Simulation summary

| Compound | Symmetry | System | Functional | Remark | Result |
|---|---|---|---|---|---|
| fluorinated (001)-oriented m-HfO2 slab with 7.6 bridge-bonded F atoms per nm² | - | surface Hf atom (bonded to 4 O, 2 F and H; 1.1 Å below the adsorbate-free surface's top heavy atom) beside intact adsorbed SiH4, coverage 0.95 per nm² | r²SCAN ΔSCF on r²SCAN+rVV10 geometries | its lab check passed, but had no case like this; one of several forms of this termination; the surface is metastable, as it has a lower form; less sure for a transition metal in a compound | core-level Hf 4f7/2 binding-energy shift (relative to the substrate's own line) 0.14 eV; initial-state part of the Hf 4f7/2 shift (relative to the substrate's own line) -0.13 eV; final-state (screening) part of the Hf 4f7/2 shift (relative to the substrate's own line) 0.27 eV |
| hydroxylated (0001) face of La2O3 in the hexagonal phase with an areal density of 10.0 OH per nm² | - | band of the O-H stretch of hydrogen-bonded OH bonded to Hf and two La (one mode per cell) at the reacting site before the step O-H* + O-HfCl3* → (O)2HfCl2* + HCl (earlier: HfCl4 binds at O-H and loses Cl as HCl), 1.2 nm² cell | r²SCAN+rVV10 | one of several forms of this termination | mean length of the stretching bonds 0.972 Å; Cartesian force constant between the bond's two atoms (along the bond) 44.5 eV/Å²; hydrogen-bond length from H to O 2.09 Å |
| amorphous SiO_x (x = 1.5) in a supercell of composition Si44O66 | - | reaction Si-O + NH3 → Si-NH2 + H-O of one molecule with one Si-O bond, lowest found in a search over such bonds | r²SCAN+rVV10 | this method missed its lab check on reaction energies; the glass is a bond-switching model | reaction energy (from the free gas and the empty glass, negative if favourable) -0.04 eV |
| beta-Ga2O3 | C2/m | Sn(Ga)-Fe(Ga), charge +1, spin 5/2, on the Ga site with 6 O at a mean 2.00 Å and the Ga site with 6 O at a mean 2.00 Å, about C1 symmetry | hybrid DFT (HSE06) | - | net spin on all the Fe atoms 4.30 electrons; net spin on all the Ga atoms 0.03 electrons; net spin on all the O atoms 0.66 electrons; net spin on all the Sn atoms 0.00 electrons |
| amorphous gallium-zinc oxide (1:5 Ga:Zn) | - | Ga atom (bonded to 4 O at 1.82 to 1.92 Å), defect-free, quenched sample 7 | LAK on r²SCAN geometries | such values missed their lab check; a learned potential made the glass | quadrupole coupling C_Q of ⁷¹Ga 28.6 MHz |
| Si dangling bond (backed by three C) with added OH near the interface of Al2O3 on 4H-SiC(0001) | - | 0.9 Å into the 4H-SiC from interface 1, the Si face, (0001), of 4H-SiC against Al2O3 | HISS | one site in one model; the site was built around H, so may be tight; a lower structure may be missing; its depth differs with its charge; not checked against measurements | passivation reaction energy (negative if exothermic) exchanging atoms with O2 molecules and H2 molecules (Fermi level at mid-gap of 4H-SiC) -5.50 eV; passivation reaction energy (negative if exothermic) from H2O, releasing 1/2 H2 (Fermi level at mid-gap of 4H-SiC) -2.74 eV |
| originally bare rutile-type SnO2(110) slab with 1.6 O nm⁻² removed and 2 Br added in place of each | - | 1.29 nm² cell | r²SCAN+rVV10 | sensitive to the slab's thickness | mean Bader charge (added Br bonded to 1 Sn) -0.50 e; mean Br-Sn bond length (added Br bonded to 1 Sn) 2.500 Å |
| protolytic elimination of HI from TaHI4 + H2 to form TaH2I3 in the gas phase | - | - | ωB97X-D3(BJ) | - | Ta-I distance (reacting bond in the first reactant) 2.59 Å; Ta-I Mayer bond order (reacting bond in the first reactant) 1.26; Hirshfeld charge on the Ta in the first reactant 0.34 e; H-H distance (reacting bond in the second reactant) 0.76 Å; H-H Mayer bond order (reacting bond in the second reactant) 1.00 |
| 4H-SiC | P63mc | Cl(C)-Be(Si), in its lowest form at each charge | DFT (r2SCAN) | not checked against measurements | relaxation volume (charge 0) 8.3 Å³; slope of the formation energy with tensile biaxial strain in the (001) plane (charge 0) -224 meV/%; slope of the formation energy with tensile strain under uniaxial stress along [100] (charge 0, minimum over orientations) -100 meV/%; slope of the formation energy with tensile strain under uniaxial stress along [100] (charge 0, maximum over orientations) -75 meV/% |
| amorphous indium-zinc oxide (1:3 In:Zn) | - | Zn atom (bonded to 4 O; 2.58 Å from the defect) at interstitial H (charge -1; as H on metal; nearest metals In at 1.8 Å, Zn at 2.5 Å, Zn at 2.6 Å, Zn at 2.7 Å and Zn at 3.2 Å) | DFT (r2SCAN) | not checked against measurements; a learned potential made the glass; usually not the lowest form at this charge; without the cell's charged background, about 0.2 eV higher per unit of positive charge; with the core hole its sign may differ | initial-state Zn 1s binding-energy shift (relative to its element's mean in the defect-free film) -0.33 eV; initial-state Zn 1s binding-energy shift (relative to the same atom without the defect) -0.10 eV |
| amorphous Ga-Zn oxide (Ga:Zn = 1:1) | - | Zn atom (bonded to 4 O and 1 H; to 4 O without the defect; 1.99 Å from the defect) at interstitial H (charge -1; as H on metal; nearest metals Zn at 1.6 Å, Zn at 2.0 Å, Zn at 3.2 Å, Ga at 3.2 Å and Zn at 3.5 Å) | DFT (r2SCAN) | not checked against measurements; a learned potential made the glass; usually not the lowest form at this charge; without the cell's charged background, about 0.2 eV higher per unit of positive charge; with the core hole its sign may differ | initial-state Zn 1s binding-energy shift (relative to its element's mean in the defect-free film) -0.24 eV; initial-state Zn 1s binding-energy shift (relative to the same atom without the defect) 0.08 eV |
| amorphous gallium-zinc oxide (2:1 Ga:Zn) | - | Ga atom (neighbours O at 1.88, 1.93, 1.96 and 2.00 Å; H at 1.72 and 1.91 Å; nearest metal Zn at 2.97 Å; 1.7 Å from the defect) at an O vacancy holding two H (charge 0; as two H on metals; the missing O was bonded to 2 Ga and 1 Zn; nearest metals Ga at 1.7 Å, Zn at 1.8 Å, Ga at 2.1 Å, Ga at 3.0 Å and Ga at 3.3 Å) | HSE06 ΔSCF on r²SCAN geometries | not checked against measurements; a learned potential made the glass | core-level Ga 2p binding-energy shift (relative to its element's mean in the defect-free film) -0.26 eV |
| pristine Ir(111) | - | ordered monolayer of the amine C4H11N (R-NH2 → RNH2*, R = butyl), 5.24 molecules per nm², 1 per cell | r²SCAN+rVV10 on rev-vdW-DF2 geometries | this kind of calculation missed its lab check; such changes were mostly too negative | change in work function on coating -3.70 eV |
| gaseous Si2Cl6 | - | name: hexachlorodisilane (HCDS) | binary-encounter-Bethe (BEB) theory on G0W0 levels//ωB97X-D3(BJ) | not checked against measurements | electron energy at the peak of the ionization cross section 68 eV |
| amorphous mixed oxide of indium, gallium and zinc in the atomic proportions 1:4:1 | - | O atom (bonded to 3 Ga; 2.85 Å from the defect) at interstitial H (charge -1; as H on metal; nearest metals Ga at 1.5 Å, Ga at 2.6 Å, Ga at 2.6 Å, In at 2.9 Å and Zn at 3.2 Å) | DFT (r2SCAN) | such values missed their lab check; a learned potential made the glass; usually not the lowest form at this charge; includes a lasting rearrangement of the glass; the sign means little, as η is near 1 | quadrupole coupling C_Q of ¹⁷O 4.85 MHz; field-gradient asymmetry η 0.91 |
| surface reaction SiHCl3* → SiHCl2* + Cl* on silicon-terminated CoSi2(111) precovered with 6.3 CH2CHCH2/nm² | - | 1.12 nm² cell | harmonic transition-state theory on rev-vdW-DF2 | this method missed its lab check on clean surfaces' barriers; the surface itself rearranges; the search may have missed a lower arrangement of the layer; the barrier may be too low, as DFT didn't follow the whole path | log10 of the forward rate constant in s⁻¹ (200 °C) -24.4; log10 of the forward rate constant in s⁻¹ (300 °C) -18.0; log10 of the forward rate constant in s⁻¹ (400 °C) -13.5; log10 of the reaction probability per collision from the gas (300 °C, if the layer doesn't block it) -30.6 |